Simulation summary

Formula & Symmetry & Functional & Remark & Result \\
\hline
IrP₂RuSr & I4̄m2 & DFT-r2SCAN & - & colour CIELAB (L*) 71; colour CIELAB (a*) 1; colour CIELAB (b*) 7; colour CIELAB (C*) 7 \\
NbS₄Ta & P6̄m2 & r2SCAN+rVV10 & - & wavelength (dip in reflectance) 610 nm; reflectance (dip in reflectance) 27 % \\
As₃La₂MgRh₄ & P4̄m2 & DFT-r2SCAN & - & volume 18.6 Å³ per atom \\
AgAuPd & C2 & DFT-r2SCAN & - & bulk modulus 146 GPa \\
silicon monosulfide & Cmc2₁ & r2SCAN+rVV10 shifted to the HSE06 gap & - & refractive index at 589 nm (along a) 2.68; refractive index at 589 nm (along b) 2.53; refractive index at 589 nm (along c) 2.04 \\
N3S3F3 & R-3 & r2SCAN+rVV10 & - & energy of formation -0.39 eV per atom \\
AlCa₂Cu₃ & P6₃/mmc & DFT-r2SCAN & - & states at the Fermi level per eV per atom of its element (Ca 3d) 0.49; states at the Fermi level per eV per atom of its element (Cu 3d) 0.10; states at the Fermi level per eV per atom of its element (Al 3p) 0.81 \\
Cl₆KMgTi & C2/c & r2SCAN+U+rVV10 shifted to the HSE06 gap & - & refractive index at 589 nm (at 31° from c) 1.72; refractive index at 589 nm (at 31° from a) 1.74; refractive index at 589 nm (along b) 1.74 \\
Mo₂P₃ & P6̄m2 & DFT-r2SCAN & - & absorption of a small sphere in water (400 to 700 nm) 7.6 μm²/μm³; absorption of a small sphere in water (700 to 1350 nm) 3.2 μm²/μm³ \\
F₅GaHf & C2/c & DFT-r2SCAN & - & mean electron mass 2.80 electron masses \\
Al₃C₃Sc₄W₂ & C2/c & DFT-r2SCAN & - & electrons per atom (filled shells, Sc 3d) 1.9; band centre from the Fermi level (filled shells, Sc 3d) -2.27 eV; electrons per atom (filled shells, W 5d) 4.8; band centre from the Fermi level (filled shells, W 5d) -3.13 eV; electrons per atom (filled shells, Al 3p) 2.3; band centre from the Fermi level (filled shells, Al 3p) -2.58 eV \\
AgLaSe₂ & Cc & r2SCAN+rVV10 & - & hole mass (along b) 0.50 m_e; hole mass (at 6° from a) 0.55 m_e; hole mass (at 6° from the normal to the ab plane) 1.9 m_e \\
Ga₄NiPd₂Sr & R3̄m & DFT-r2SCAN & - & resistivity times mean free path along worst axis 41.7 ×10⁻¹⁶ Ω m² \\
Al₃Fe₆Mn & P2₁/m & DFT-r2SCAN & - & volume 12.5 Å³ per atom \\
Cs3Ac2NpSe6 & C2/m & r2SCAN+rVV10 & - & energy above hull 6 meV/atom; cohesive energy 4.59 eV/atom; density 5.88 g/cm³; formation energy with spin-orbit coupling -1.977 eV/atom \\
Cs2CaF4 & I4/mmm & DFT-r2SCAN & - & bulk modulus 38 GPa \\
Ca₅Sn₂ & Cccm & DFT-HSE06 & - & calculated least direct gap 0.47 eV; calculated band gap with spin-orbit coupling 0.08 eV; calculated least direct gap with spin-orbit coupling 0.48 eV \\
CuPtTiZn & F4̄3m & DFT-r2SCAN & - & electrons per atom (filled shells, Zn 3d) 10; band centre from the Fermi level (filled shells, Zn 3d) -7.39 eV \\
SrTi2F11 & P-1 & DFT-r2SCAN & - & energy above hull 49 meV/atom; cohesive energy 4.98 eV/atom; density 3.21 g/cm³ \\
C12H16AuNS & P-1 & r2SCAN+rVV10 & - & gap slope with pressure -80.7 meV/GPa; calculated gap slope with log volume 0.86 eV; calculated least direct gap slope with log volume 0.74 eV; hydrostatic bulk modulus 10.7 GPa \\
ErI₆Tb & C2 & DFT-HSE06 & 4f levels left out & calculated band gap 3.55 eV \\
GeLa₂Ni₄P₃ & P4̄m2 & DFT-r2SCAN & - & colour CIELAB (L*) 73; colour CIELAB (a*) 2; colour CIELAB (b*) 2; colour CIELAB (C*) 2 \\
Ce4Fe3B6 & R-3m & DFT-r2SCAN & - & nearest neighbours (B–B) 1.75 Å; nearest neighbours (Fe–B) 2.15 Å; nearest neighbours (Fe–Fe) 2.50 Å; nearest neighbours (Ce–B) 2.72 Å \\
AgIn₅Zr₂ & Pbam & DFT-r2SCAN & - & interband ε2 (3 eV) 14; interband ε2 (5 eV) 12 \\
Cl₆CuNa₃ & R3̄m & r2SCAN+rVV10 & - & nearest neighbours (Cu–Cl) 2.36 Å; nearest neighbours (Na–Cl) 2.77 Å \\
As₂BiPd & C2/m & DFT-r2SCAN & - & absorption of a small sphere in water (400 to 700 nm) 13 μm²/μm³; absorption of a small sphere in water (700 to 1350 nm) 6.0 μm²/μm³ \\
Ta2Fe3Si & P63/mmc & DFT-r2SCAN & - & energy of formation -0.37 eV per atom \\
Ag₂F₈PuSr & Pmmm & r2SCAN+U & - & net moment 0.00 μB per atom \\
Cl₈K₂Po & C2/m & r2SCAN+rVV10 & - & mean Bader charge (K) 0.88 e; mean Bader charge (Po) 2.04 e; mean Bader charge (Cl) -0.48 e \\
Co3Te2Se2 & C2/m & DFT-r2SCAN & - & resistivity times mean free path along worst axis 95.3 ×10⁻¹⁶ Ω m² \\
C₂H₂F₃NO & P2₁2₁2₁ & r2SCAN+rVV10 & - & electrons per atom (filled shells, N 2p) 3.6; band centre from the valence band top (filled shells, N 2p) -4.71 eV; electrons per atom (filled shells, F 2p) 5.2; band centre from the valence band top (filled shells, F 2p) -5.25 eV \\
MgO₆Pd₂Pt & Cmmm & DFT-r2SCAN & - & mean Bader basin volume (Mg) 5.1 Å³; mean Bader basin volume (Pd) 11.5 Å³; mean Bader basin volume (Pt) 16.5 Å³; mean Bader basin volume (O) 11.0 Å³ \\